1. AlN (wurtzite), Ga content 4.17% and Y content 4.17% of cation sites, zero pressure, one Al44Ga2Y2N48 SQS: LDA (remark: the same calculation in r2SCAN+rVV10 missed its lab check) ordinary component of the high-frequency dielectric tensor, E ⊥ c 4.66, high-frequency dielectric constant parallel to the c axis 4.85
2. isolated Cu adatom on a pseudomorphic Ru monolayer on Mo(110): transition-state theory on r2SCAN+rVV10 (remark: not checked against measurements; the added element's arrangement is assumed; the prefactor is assumed, and may be tenfold off) exchange rate per path with a surface atom at 25 °C 0.094 s⁻¹, exchange rate per path with a surface atom at 100 °C 51 s⁻¹, exchange rate per path with a surface atom at 250 °C 67000 s⁻¹, exchange rate per path with a surface atom at 400 °C 3.6e+06 s⁻¹
3. amorphous InGaZnO4 (cooled at 3 K/ps), Zn atom (bonded to 4 O at 1.93 to 1.96 Å), defect-free, quenched sample 1: r²SCAN (remark: such values missed their lab check; a learned potential made the glass; the sign means little, as η is near 1) C_Q(⁶⁷Zn) -14.1 MHz, electric field gradient asymmetry parameter 0.91
4. C impurity at the coincidence-matched Ir(111)/Ta(110) (bcc) heterointerface, one solute atom per 0.77 nm², with Ta strained 0.8% and -1.3% to fit a 6:5 surface-cell match at 19.5° rotation: RPBE (remark: the same calculation in r2SCAN missed its lab check; an idealized interface, with no sites tried inside the Ta; the conductor would break within itself first) Rice-Wang change in work of separation per solute atom, solute on the Ta fracture surface (negative if embrittling) -1.22 eV
5. gas-phase reaction RuF3 + H2 → RuHF2 + HF: r2SCAN-D4//PBE0-D3(BJ) (remark: not checked against measurements; oxidative addition wasn't searched) ΔH^‡ at 298 K for one step, referenced to isolated reactants 35.2 kJ mol⁻¹
6. Pt cluster with 3 atoms on Ru(0001), energetically best mounded or standing shape: r2SCAN+rVV10 shortest intracluster Pt–Pt distance 2.48 angstrom, d_min(Ru_surf) 2.50 angstrom, Bader net charge on the supported cluster (positive = electron-deficient) -0.76 e, Hirshfeld-partitioned net spin moment on the supported cluster 0.0 Bohr magnetons, adhesion energy of the cluster to the support, without cluster relaxation energy (positive = attractive) 8.64 eV
7. (2×1) Si(100) with H on every dimer atom, one each, etch step (*Si)2(*SiH)SiH + H2O(g) → (*Si)(*SiH)SiH(OH) + *SiH (H2O breaking the Si-Si back bond), 1.18 nm² surface cell: transition-state theory on RPBE//r2SCAN+rVV10 (remark: r2SCAN+rVV10 missed its lab check on barriers) log10 of the reaction rate per free site (s⁻¹) from the gas at 1 Torr and 25 °C -26.0, log10 of the reaction rate per free site (s⁻¹) from the gas at 1 Torr and 250 °C -13.8, log10 of the reaction rate per free site (s⁻¹) from the gas at 1 Torr and 600 °C -7.2
8. CH3CHCH(ads) → CH3CCH(ads) + H(ads) on Si-terminated PtSi(011) (axes b < a < c): r2SCAN+rVV10//rev-vdW-DF2 (remark: not checked against measurements) ΔE_rxn (species adsorbed separately) -0.20 eV
9. near-interface oxygen vacancy in a-ZrO2/a-Al2O3, 0.3 Å from interface 2 in a-Al2O3, coordinated by 1 Al and 2 Zr: HSE06 (remark: one site in one model; the defect moves or rebonds away from this site; not converged with the cell's size; a lower structure may be missing; this method missed its lab check) defect level (+2/0) above E_V of a-ZrO2 4.60 eV, E_CBM(a-ZrO2) − ε(+2/0) 0.47 eV, defect level (+2/0) above E_V of a-Al2O3 4.21 eV, E_CBM(a-Al2O3) − ε(+2/0) 1.23 eV
10. aqueous Ge–Si oxidation reaction between H2O2 and the Ge(OH)2F–SiH3 molecular cluster model of SiGe, 3 additional explicit water molecules, 1 M etchant, stepwise oxidation: r2SCAN-D4/SMD//B3LYP-D4 (remark: this method missed its lab check) Gibbs free energy of association of the separated reactants into the reactant complex at 25 °C 15.2 kJ mol⁻¹, ΔG(IM1) vs. separated reactants (bond intact, 25 °C) 29.5 kJ mol⁻¹, relative Gibbs energy of TS2 (Ge-Si cleavage and H transfer, 25 °C, separated reactants = 0) 35.7 kJ mol⁻¹, Gibbs free energy of the second intermediate (bond cleaved, nothing in its place) relative to the separated reactants at 25 °C -24.6 kJ mol⁻¹, Gibbs energy of the third intermediate relative to the separated reactants (with the bond broken and nothing in its place, 25 °C) -33.5 kJ/mol, Gibbs energy of the fourth transition state relative to the separated reactants (Ge-O forms, O-O breaks and 3 H transfers, 25 °C) 7.2 kJ/mol
11. bixbyite In2O3 [Ia-3, #206], Mg_{In}, charge 0, spin 1/2, on the In site with 6 O at a mean 2.19 Å, about C2 symmetry, nucleus: In with 6 O at 2.12 to 2.23 Å, 2.23 Å from the atom with the most spin, mean of 2 alike: HSE06 (remark: a lower, rearranged state exists; the isotropic part lacks core polarization) principal ¹¹⁵In hyperfine coupling constant of smallest magnitude -58.1 MHz, principal ¹¹⁵In hyperfine coupling constant of intermediate magnitude -58.7 MHz, A(¹¹⁵In) principal value (largest in magnitude) -63.1 MHz
12. ordered Hf0.5Zr0.5O2 [Pc, #7], N_{O}, polar orthorhombic phase, Hf and Zr in alternate (001) planes, charge +2, spin 1/2, on the O site with 2 Hf and 1 Zr at a mean 2.11 Å, about C1 symmetry, nucleus: Zr with 6 O at 2.05 to 2.23 Å and 1 N at 2.22 Å, 2.22 Å from the atom with the most spin: HSE06 (remark: the isotropic part is numerically unsure by about 3 MHz; the isotropic part lacks core polarization) ⁹¹Zr isotropic hyperfine coupling constant 6.68 MHz
13. Cu [Fm-3m], free-standing 1.14 nm thick (110) film, 9 atomic layers: PBEsol on rescaled r2SCAN geometries (remark: not checked against measurements) energy per atom relative to the bulk crystal at 0 K 0.234 eV atom⁻¹, effective surface energy γ_eff at 0 K (excess energy per nominal area) 1.88 J m-2
14. clean MgO(100), reaction Mg* + In(CH3)3(g) → [1 In in Mg's place, with 1 CH3 adsorbed]* + Mg(CH3)2(g) at a top Mg atom (originally bonded to 5 O), 1.41 nm² surface cell: HSE06-D3(BJ)//r2SCAN+rVV10 (remark: not checked against measurements) conversion energy ΔE_conv 2.26 eV
15. gaseous AlMe2(SMe), name: (methanethiolato)dimethylaluminium: ωB97X-D3(BJ) zero-point energy E_ZP 3.023 eV
16. single Co adatom at a square-microfacet (A-type) step on the Ni(111) surface: transition-state theory on r2SCAN+rVV10 with RPBE's prefactor (remark: this method missed its lab check on barriers; the prefactor is assumed, and may be tenfold off) interlayer mass-transport rate per path, exchange mechanism, downward, at 25 °C 520000 s⁻¹, interlayer mass-transport rate per path, exchange mechanism, downward, at 100 °C 1.1e+07 s⁻¹, interlayer mass-transport rate per path, exchange mechanism, downward, at 250 °C 3.8e+08 s⁻¹, interlayer mass-transport rate per path, exchange mechanism, downward, at 400 °C 2.7e+09 s⁻¹
17. extra antimony atom in porous organosilicate glass (SiCOH) with a 2:3 methyl-to-Si ratio, charge state 0, ground-state site in each structural model, averaged over models: HSE06 on r2SCAN geometries (remark: not checked against measurements; the glass is a bond-switching model) insertion energy relative to an isolated Sb atom -0.36 eV
18. N at the coincidence interface of Cu(111) with bcc Ta(110), one solute atom per 0.78 nm², matched at 14:10 surface cells, rotated by 10.2°, Ta strained by 3.1% and -2.7%: GGA-PBEsol (remark: not checked against measurements; an idealized interface, with no sites tried inside the Ta) solute trapping energy at the most stable trap site relative to an interstitial site in bulk Cu, negative if trapped -4.44 eV
19. tetragonal (P42/nmc) Hf0.5Zr0.5O2 with Al on 6.25% of the cation sites, compensating vacancies on 1.56% of the O sites and uncompensated vacancies on 3.12% of the O sites, stress-free, one quasi-random Hf15Zr15Al2O61 cell: LDA (remark: the same calculation in r2SCAN+rVV10 missed its lab check; the cell is held, and may deform if free; functionals disagree widely) average low-frequency dielectric constant at constant strain 47.0, lowest principal static κ at fixed strain 20.3, intermediate principal value of the clamped static dielectric tensor 49.6, largest principal static relative permittivity ε^S 71.2
20. amorphous 2:1:1 indium-gallium-zinc oxide, O atom (bonded to 1 In and 2 Zn at 1.87 to 2.06 Å), non-defective cell, melt-quench realization 5: r²SCAN (remark: such values missed their lab check; a learned potential made the glass) ¹⁷O quadrupole coupling constant (C_Q) 5.11 MHz, electric field gradient asymmetry parameter 0.58
21. (0001) face of beta-Si3N4 carrying 6.0 NH2 sites and 6.0 NH sites per nm², band of the umbrella of CH3 bonded to C (one mode per cell) at the reacting site after the step N-H* + Si(nPr)Cl3 → N-Si(nPr)Cl2* + HCl, cell area 1.5 nm²: GGA-PBEsol (remark: not checked against measurements; the product may have lower forms; rough, from few k-points) in-plane IR intensity per cell (x + y) 1.3 km/mol
22. an adlayer of MeCp on Hf/N-terminated HfN(100), 1.03 nm² cell: rev-vdW-DF2 (remark: not checked against measurements; the program warned about an electronic state) mean formation energy per adsorbate at 2.9 per nm², against CH4(g) and H2(g) 4.84 eV, mean formation energy per adsorbate at 3.9 per nm², against CH4(g) and H2(g) 5.08 eV
23. m-HfO2(010) with TiN(001) top and bottom electrodes and 7.5 additional O atoms per nm², O atom (bonded to 3 Hf at 2.07 to 2.23 Å and 1 La at 2.30 Å; bonded to the added La; 4.8 Å into the monoclinic HfO2(010) from the electrode's outer plane) at La on Hf's site (3.0 Å into the monoclinic HfO2(010) from the electrode's outer plane) in a stack: r2SCAN ΔSCF (remark: atoms' shifts narrowly missed their lab check; one small model of the interface; includes a wider rearrangement of the stack; the oxide's binding energies are probably too high) oxygen 1s photoelectron binding energy E_b below the Fermi level, calibrated to one experimental reference line 530.23 eV
24. the Σ33 (225)[1-10] symmetric tilt grain boundary in fcc Au: PBEsol + spin-orbit coupling + Landauer transport (remark: the same calculation in r2SCAN missed its lab check; may include another fault beside the boundary; a lower structure may exist; may depend on the cell's size; the boundary changed form in its last relaxation) resistance-area product 0.169 fΩ m², electron reflection coefficient R (mean) 12.9 %, G/A (Landauer) 0.7604 ×10¹⁵ S/m²
25. hydroxylated α-Al2O3(0001), with 15.3 bridging OH per nm², O atom (bonded to C and Hf) of intact adsorbed Hf(OMe)4, coverage 0.73 per nm²: r2SCAN+rVV10 O–C bond length 1.40 angstrom, O–Hf bond length 1.99 angstrom, height relative to the topmost heavy atom of the surface before adsorption 3.9 angstrom
26. reaction 1/2 [IrCl3]2(g) + 1/2 SiH3CH3(g) → Ir(s) + 1/2 SiCl3CH3(g) + 3/2 HCl(g): r2SCAN+rVV10//rev-vdW-DF2 (remark: this method missed its lab check, putting depositions too far uphill) electronic energy of reaction -3.39 eV, reaction free energy ΔG(T = 200 °C, p_i = 1 bar for each gas) -3.98 eV, reaction free energy ΔG(T = 300 °C, p_i = 1 bar for each gas) -4.10 eV, reaction free energy ΔG(T = 400 °C, p_i = 1 bar for each gas) -4.21 eV
27. Ge(100)-(2×1), with one H on each dimer atom, etch step (*Ge)2(*GeH)GeH + CF2(g) → (*Ge)2GeH-CF2-*GeH (CF2 inserting into the Ge-Ge dimer bond), 1.28 nm² cell: rev-vdW-DF2//r2SCAN+rVV10 (remark: r2SCAN+rVV10 missed its lab check on barriers) activation energy from the adsorbed state 0.51 eV, barrier height relative to the separated reactants 0.34 eV, ΔE‡_rev 2.36 eV, largest energy rise from any state to a later one on the reaction profile (overall barrier) 0.51 eV
28. bare Co(0001) surface, surface Co atom (bonded to 9 Co, and to 2 C and Co of the adsorbate; 0.3 Å above the adsorbate-free surface's top heavy atom) beside reacted CoCp2 (split into C10H8Co (on Co) and 2 × H (on Co)), areal coverage of 1.19 per square nanometer: r2SCAN+rVV10 (remark: other products may be lower) minimum Co–Co bond length 2.46 angstrom, max. Co-Co bond distance 2.58 angstrom, r(Co_surf–C_ads) 2.36 angstrom, distance from Co to the bonded Co atom of the adsorbate 2.90 angstrom
29. OH-terminated amorphous HfO2 (6.7 OH nm⁻²), HfCl4 adsorbed on a full inhibitor layer of butylphosphonic acid (bound by BuPO3H2 + OH* → PC4H10O3* + H2O; 3.3 per nm²), at a gas pressure of 10 Pa, in a 1.19 nm² simulation cell: transition-state theory on optB88-vdW//r2SCAN+rVV10 (remark: not checked against measurements; it binds more strongly between the inhibitors; one patch of a glass that a learned potential made; rates may be too high at low temperature; with estimated vibrations) common logarithm of the fraction of sites occupied by the intact molecule at equilibrium at 250 °C, disregarding reactions -1.9
30. the gas-phase ligand exchange TiCl4 + SiH(CH3)3 → TiHCl3 + SiCl(CH3)3: ωB97M-V//ωB97X-D3(BJ) (remark: not checked against measurements) ΔH_rxn at 298 K 44.3 kJ mol⁻¹, reaction Gibbs free energy (T = 100 °C, p = 1 bar) 38.5 kJ mol⁻¹, reaction Gibbs free energy (T = 200 °C, p = 1 bar) 36.7 kJ mol⁻¹, reaction Gibbs free energy (T = 300 °C, p = 1 bar) 34.9 kJ mol⁻¹, reaction Gibbs free energy (T = 400 °C, p = 1 bar) 33.1 kJ mol⁻¹
31. isolated system of one neutral zirconium atom and one neutral osmium atom, zero of energy at infinitely separated atoms, lowest electronic state obtained: scalar-relativistic PBE0 (remark: not checked against measurements; lacks spin-orbit coupling, which matters here) interatomic potential at 1.1 Å 131.8 eV, interatomic potential at 1.2 Å 77.57 eV, interatomic potential at 1.3 Å 44.10 eV, interatomic potential at 1.4 Å 23.35 eV, interatomic potential at 1.5 Å 10.61 eV, interatomic potential at 1.6 Å 2.969 eV
32. HCl adsorption complex on hydroxylated wz-ZnO(10-10) (3.0 terminal OH/nm², 3.0 bridging OH/nm², 3.0 H2O/nm²), coverage 0.75 × 10¹⁴ cm⁻², molecular state: r2SCAN+rVV10 (remark: not checked against measurements; at best metastable, as a reacted form is lower in r2SCAN+rVV10) adsorbate binding energy E_b (more negative = stronger binding) -0.49 eV